r²SCAN+rVV10 gives the reaction H2S(g) → SH* + H* (dissociative adsorption; SH goes to the In atom and H to the P atom) at the two atoms of one dimer (bare In and bare P) on mixed-dimer (2×4) reconstruction of clean InP(001) (2.77 nm² cell) a R(S-In) in the transition-state geometry, new bond of 2.67 angstrom, a R(H-P) in the transition-state geometry, new bond of 1.74 angstrom, a TS bond length of the S–H bond that is cleaved of 1.66 angstrom and a lower bound on the size of the imaginary frequency along the reaction coordinate at the TS of 722 cm-1.